| crystal | case | theory | remark | result |
|---|---|---|---|---|
| V_O near the a-HfO₂/a-SiO₂ interface | 5.4 Å into the amorphous SiO2 from interface 1, total charge +1, reaction: Si-H-Si → Si-Si + H on a nearby anion | r²SCAN + transition-state theory with a kT/h prefactor | one path at one site in one model; not checked against measurements | log10(k_forward [s⁻¹]), ZPE included, at 125 °C -12.4; log10(k_forward [s⁻¹]), ZPE included, at 400 °C -1.8; log10 of the ZPE-corrected reverse rate constant in s⁻¹ at 125 °C -13.0; log10 of the ZPE-corrected reverse rate constant in s⁻¹ at 400 °C -2.2 |
| •N≡Ga3 center near the SiO₂ interface with polar GaN surfaces | 0.9 Å into the GaN from interface 2, the N face, (000-1), of GaN against SiO2, total charge +1, reaction: N-H + H on an anion → bare N + H2 | HSE06 + transition-state theory with a kT/h prefactor | one path at one site in one model; more than one step, with one saddle converged; the reactants have a lower arrangement; a lower spin state wasn't relaxed; not checked against measurements | log10(k_forward [s⁻¹]), ZPE included, at 125 °C -54.8; log10(k_forward [s⁻¹]), ZPE included, at 400 °C -26.9 |
| regular O site near the interface between amorphous In₂O₃ and amorphous HfO₂ on top of it | 3.2 Å into the amorphous HfO2 from interface 1, total charge +1, reaction: O-H → H on another O, sought towards the channel's middle | HSE06 + transition-state theory with a kT/h prefactor | one path at one site in one model; not checked against measurements | log10(k_forward [s⁻¹]), ZPE included, at 125 °C 8.8; log10(k_forward [s⁻¹]), ZPE included, at 400 °C 10.7; log10 of the ZPE-corrected reverse rate constant in s⁻¹ at 125 °C 3.5; log10 of the ZPE-corrected reverse rate constant in s⁻¹ at 400 °C 7.6 |
| a C dangling bond (backed by three Si, a C adatom over a second-layer C) near the interface of SiO2 on the polar faces of 4H-SiC | 0.5 Å into the amorphous SiO2 from interface 1, the Si face, (0001), of 4H-SiC against SiO2, total charge 0, reaction: C• + H2 → C-H + H | LC-ωPBE + transition-state theory with a kT/h prefactor | one path at one site in one model; the released atom ends up bonded, not free; the same calculation in HSE06 missed its lab check | log10(k_forward [s⁻¹]), ZPE included, at 125 °C 5.4; log10(k_forward [s⁻¹]), ZPE included, at 400 °C 8.7; log10 of the ZPE-corrected reverse rate constant in s⁻¹ at 125 °C -23.3; log10 of the ZPE-corrected reverse rate constant in s⁻¹ at 400 °C -8.3 |
| germanium dangling bond back-bonded to three germanium atoms near the interface of GeO₂ with Ge(001) | 1.5 Å into the Ge from interface 2, total charge +1, reaction: Ge-H → bare Ge + H in a nearby bond | HSE06 + transition-state theory with a kT/h prefactor | one path at one site in one model; more than one step, with one saddle converged; a carrier stays in the bands, so the reacting atoms have another charge; not checked against measurements | log10(k_forward [s⁻¹]), ZPE included, at 125 °C -8.6; log10(k_forward [s⁻¹]), ZPE included, at 400 °C 0.4 |
| an O vacancy near the interface of amorphous ZrO2 on amorphous SiO2 | 5.6 Å into the amorphous ZrO2 from interface 1, total charge +1, reaction: H in the O vacancy → the vacancy + H on a nearby anion | HSE06 + transition-state theory with a kT/h prefactor | one path at one site in one model; not checked against measurements | log10(k_forward [s⁻¹]), ZPE included, at 125 °C -20.1; log10(k_forward [s⁻¹]), ZPE included, at 400 °C -6.4 |
| threefold-coordinated Si atom with one dangling bond and three N neighbours, near the interface between Si₃N₄ and the polar faces of Al₀.₂₅Ga₀.₇₅N | 5.1 Å into the amorphous Si3N4 from interface 2, the N face, (000-1), of Al0.25Ga0.75N against Si3N4, total charge 0, reaction: Si-H + HF → Si-F + H2 | r²SCAN+rVV10 + transition-state theory with a kT/h prefactor | one path at one site in one model; not checked against measurements | log10(k_forward [s⁻¹]), ZPE included, at 125 °C -6.7; log10(k_forward [s⁻¹]), ZPE included, at 400 °C 1.5; log10 of the ZPE-corrected reverse rate constant in s⁻¹ at 125 °C 5.4; log10 of the ZPE-corrected reverse rate constant in s⁻¹ at 400 °C 8.7 |
| silicon dangling bond with two Si neighbors and one O neighbor, near the interface of a HfO₂/SiO₂ bilayer on Si(001) | 0.6 Å into the Si from interface 1, the upper (001) face of Si against SiO2, total charge 0, reaction: Si-H + HCl → Si-Cl + H2 | r²SCAN+rVV10 + transition-state theory with a kT/h prefactor | one path at one site in one model; not checked against measurements | log10(k_forward [s⁻¹]), ZPE included, at 125 °C -20.3; log10(k_forward [s⁻¹]), ZPE included, at 400 °C -6.5 |
| unsaturated Si bond with three Si back-bonds near the SiO₂/Si₀.₇₅Ge₀.₂₅(001) interface, Si₀.₇₅Ge₀.₂₅ being strained to Si | 0.8 Å into the Si0.75Ge0.25 from interface 2, total charge 0, reaction: Si• + H2O → Si-OH + H | RPBE + transition-state theory with a kT/h prefactor | one path at one site in one model; the bonds that change differ from those named; the released atom ends up bonded, not free; the reactants have a lower arrangement; not checked against measurements | log10(k_forward [s⁻¹]), ZPE included, at 125 °C 4.0; log10(k_forward [s⁻¹]), ZPE included, at 400 °C 7.9 |
| regular In–O bond near the a-SiO₂/a-InGaZnO₄ interface (model 2) | 0.4 Å into the amorphous SiO2 from interface 1, total charge 0, reaction: In-O + HF → In-F + H-O | RPBE + transition-state theory with a kT/h prefactor | one path at one site in one model; the bonds that change differ from those named; no saddle lies above both ends; not checked against measurements | log10(k_forward [s⁻¹]), ZPE included, at 125 °C -2.9; log10(k_forward [s⁻¹]), ZPE included, at 400 °C 3.8 |
| O vacancy near the interface of amorphous Al₂O₃ on the (001) surface of bixbyite In₂O₃ | 7.2 Å into the bixbyite In2O3 from interface 2, total charge +1, reaction: H in the O vacancy → the vacancy + H on a nearby anion | HSE06 + transition-state theory with a kT/h prefactor | one path at one site in one model; may include a change elsewhere in the stack; not checked against measurements | log10(k_forward [s⁻¹]), ZPE included, at 125 °C -5.6; log10(k_forward [s⁻¹]), ZPE included, at 400 °C 2.2; log10 of the ZPE-corrected reverse rate constant in s⁻¹ at 125 °C 5.7; log10 of the ZPE-corrected reverse rate constant in s⁻¹ at 400 °C 8.9 |
| oxygen vacancy (V_O) in the vicinity of the Al₂SiO₅/GaN(0001) interface | 5.0 Å into the amorphous Al2SiO5 from interface 1, the Ga face, (0001), of GaN against Al2SiO5, total charge +1, reaction: H in the O vacancy → the vacancy + H on a nearby anion | HISS + transition-state theory with a kT/h prefactor | one path at one site in one model; not checked against measurements | log10(k_forward [s⁻¹]), ZPE included, at 125 °C -21.3; log10(k_forward [s⁻¹]), ZPE included, at 400 °C -7.1 |
| near-interface dangling-bond defect on a Si atom bonded to three O atoms, in SiO₂ on (001) silicon (model 3) | 3.6 Å into the amorphous SiO2 from interface 2, total charge 0, reaction: Si• + H2 → Si-H + H | RPBE + transition-state theory with a kT/h prefactor | one path at one site in one model; the same calculation in HSE06 missed its lab check | log10(k_forward [s⁻¹]), ZPE included, at 125 °C 7.5; log10(k_forward [s⁻¹]), ZPE included, at 400 °C 9.9 |
| V_O near the a-Al₂O₃/a-InGa₃Zn₂O₈ interface | 2.3 Å into the amorphous InGa3Zn2O8 from interface 2, total charge +2, reaction: H in the O vacancy + H on a nearby anion → the vacancy + H2 | r²SCAN + transition-state theory with a kT/h prefactor | one path at one site in one model; the H2 is bound to the site; more than one step, with one saddle converged; the reactants have a lower arrangement; not checked against measurements | log10(k_forward [s⁻¹]), ZPE included, at 125 °C -4.5; log10(k_forward [s⁻¹]), ZPE included, at 400 °C 2.9 |
| a regular O atom near the interface of amorphous SiO2 on β-Ga2O3(-201) | 5.8 Å into the amorphous SiO2 from interface 2, total charge +1, reaction: among the atoms of O-H, a step that breaks O-H and forms O-H | HSE06 + transition-state theory with a kT/h prefactor | one path at one site in one model; a more direct path may be much lower; not checked against measurements | log10(k_forward [s⁻¹]), ZPE included, at 125 °C -6.1; log10(k_forward [s⁻¹]), ZPE included, at 400 °C 1.9; log10 of the ZPE-corrected reverse rate constant in s⁻¹ at 125 °C -1.9; log10 of the ZPE-corrected reverse rate constant in s⁻¹ at 400 °C 4.4 |
| N dangling bond (backed by two Si) near the interface of Si₃N₄ on the polar faces of GaN | 2.4 Å into the amorphous Si3N4 from interface 2, the N face, (000-1), of GaN against Si3N4, total charge 0, reaction: N• + H2 → N-H + H | HISS + transition-state theory with a kT/h prefactor | one path at one site in one model; the released atom ends up bonded, not free; not checked against measurements | log10(k_forward [s⁻¹]), ZPE included, at 125 °C 1.5; log10(k_forward [s⁻¹]), ZPE included, at 400 °C 6.4 |